1. wurtzite AlN [P63mc], vacancy of Al, charge 0, spin 3/2, about C3v symmetry, nucleus: N with 4 Al at 1.88 to 1.90 Å, 2.94 Å from the atom with the most spin, mean of 6 alike: PBEsol on HSE06 geometries isotropic ¹⁴N hyperfine coupling a 0.69 MHz, axial ¹⁴N hyperfine coupling b (A∥ = a + 2b) 0.77 MHz, quadrupole coupling eQVzz/h of ¹⁴N 0.14 MHz, net spin on the atom (in its Voronoi cell) 0.042 electrons
2. gallium nitride (GaN), complex of the gallium vacancy and tin on the gallium site (VGa–SnGa), charge -1, spin 1/2, about C1 symmetry, nucleus: N with 4 Ga at 1.94 to 1.96 Å, 2.97 Å from the atom with the most spin, the lower in isotropic coupling's size of 2 such: r2SCAN on HSE06 geometries (remark: in a test radical the isotropic part was over 25% off the all-electron value) isotropic ¹⁴N hyperfine coupling a 5.48 MHz, axial ¹⁴N hyperfine coupling b (A∥ = a + 2b) 2.10 MHz
3. beta-silicon nitride [P6_3/m, No. 176], yttrium on the silicon site (YSi), charge -2, spin 1/2, about Cs symmetry, nucleus: N with 3 Si at 1.71 to 1.76 Å, 3.25 Å from the atom with the most spin: PBEsol on HSE06 geometries (remark: this charge is never the stable one) isotropic ¹⁴N hyperfine coupling a 43.5 MHz, axial ¹⁴N hyperfine coupling b (A∥ = a + 2b) 1.87 MHz, quadrupole coupling eQVzz/h of ¹⁴N -1.84 MHz, net spin on the atom (in its Voronoi cell) 0.070 electrons
4. zinc-blende boron nitride, nitrogen vacancy (VN), charge 0, spin 1/2, about D2d symmetry, nucleus: N with 4 B at 1.53 to 1.56 Å, 1.53 Å from the atom with the most spin, mean of 8 alike: PBEsol on HSE06 geometries isotropic ¹⁴N hyperfine coupling a 5.57 MHz, axial ¹⁴N hyperfine coupling b (A∥ = a + 2b) 0.91 MHz, quadrupole coupling eQVzz/h of ¹⁴N 0.21 MHz, net spin on the atom (in its Voronoi cell) 0.016 electrons
5. sinoite (disilicon dinitride oxide), iron on the silicon site (FeSi), charge -1, spin 5/2, about C1 symmetry, nucleus: N with 2 Si at 1.67 to 1.68 Å and 1 Fe at 1.91 Å, 1.91 Å from the atom with the most spin: DD-PBE0 on HSE06 geometries isotropic ¹⁴N hyperfine coupling a 5.66 MHz, axial ¹⁴N hyperfine coupling b (A∥ = a + 2b) 0.85 MHz, quadrupole coupling eQVzz/h of ¹⁴N -1.36 MHz, net spin on the atom (in its Voronoi cell) 0.156 electrons
6. α-quartz silica, complex of nitrogen on the oxygen site and arsenic on the silicon site (NO–AsSi), charge -1, spin 1/2, about C1 symmetry, nucleus: N with 1 Si at 1.64 Å and 1 As at 1.70 Å, part of the defect, 1.7 Å from the atom with the most spin: PBEsol on HSE06 geometries (remark: this charge is never the stable one) isotropic ¹⁴N hyperfine coupling a 9.89 MHz, axial ¹⁴N hyperfine coupling b (A∥ = a + 2b) 6.19 MHz, quadrupole coupling eQVzz/h of ¹⁴N 2.79 MHz, net spin on the atom (in its Voronoi cell) 0.110 electrons
7. 4H-SiC [P63mc], N on C's site next to O on C's site, 4H polytype, charge 0, spin 1/2, on the hexagonal site of C and the quasi-cubic site of C, about Cs symmetry, nucleus: N with 3 Si at 1.78 to 1.79 Å, part of the defect, 2.73 Å from the atom with the most spin: HSE06 (remark: this charge is never the stable one) isotropic ¹⁴N hyperfine coupling a 34.8 MHz, axial ¹⁴N hyperfine coupling b (A∥ = a + 2b) 2.76 MHz, quadrupole coupling eQVzz/h of ¹⁴N -2.11 MHz, field-gradient asymmetry η 0.14, net spin on the atom (in its Voronoi cell) 0.078 electrons, net s spin on the atom (in its PAW sphere) 0.011 electrons
8. beta-Ga2O3 [C2/m], interstitial N, charge 0, spin 1/2, about C1 symmetry, nucleus: N with 1 O at 1.32 Å and 2 Ga at 1.89 to 1.94 Å, part of the defect and with the most spin: PBEsol on HSE06 geometries isotropic ¹⁴N hyperfine coupling a 19.1 MHz, axial ¹⁴N hyperfine coupling b (A∥ = a + 2b) 31.9 MHz, quadrupole coupling eQVzz/h of ¹⁴N -3.73 MHz, net spin on the atom (in its Voronoi cell) 0.610 electrons
9. zinc oxide (ZnO), complex of nitrogen on the oxygen site and copper on the zinc site (NO–CuZn), charge +2, spin 1, about Cs symmetry, nucleus: N with 1 O at 1.36 Å, 1 Cu at 1.87 Å and 1 Zn at 2.13 Å, part of the defect and with the most spin: r2SCAN on HSE06 geometries (remark: in a test radical the isotropic part was over 25% off the all-electron value) isotropic ¹⁴N hyperfine coupling a 45.7 MHz, axial ¹⁴N hyperfine coupling b (A∥ = a + 2b) 15.4 MHz
10. bixbyite indium oxide, complex of nitrogen on the oxygen site and nitrogen on the oxygen site (NO–NO), charge +3, spin 1/2, about C1 symmetry, nucleus: N with 1 N at 1.18 Å and 2 In at 2.40 to 2.45 Å, part of the defect and with the most spin: HSE06 isotropic ¹⁴N hyperfine coupling a 8.04 MHz, axial ¹⁴N hyperfine coupling b (A∥ = a + 2b) 24.2 MHz, quadrupole coupling eQVzz/h of ¹⁴N 5.11 MHz, field-gradient asymmetry η 0.03, net spin on the atom (in its Voronoi cell) 0.430 electrons, net s spin on the atom (in its PAW sphere) 0.008 electrons
11. silicon (Si), complex of an oxygen interstitial and a nitrogen interstitial (O_i–N_i), charge 0, spin 1/2, about Cs symmetry, nucleus: N with 3 Si at 1.72 to 1.75 Å, part of the defect, 1.72 Å from the atom with the most spin: r2SCAN on HSE06 geometries (remark: this charge is never the stable one; in a test radical the isotropic part was over 25% off the all-electron value) isotropic ¹⁴N hyperfine coupling a 8.58 MHz, axial ¹⁴N hyperfine coupling b (A∥ = a + 2b) 0.78 MHz